Calculated properties

Calculations on GeSi2O6 (C2) with DFT-PBEsol yield a shortest distance from Ge to its first shell of neighbours of 1.742 Å and a longest distance from Ge to its first shell of neighbours of 1.745 Å.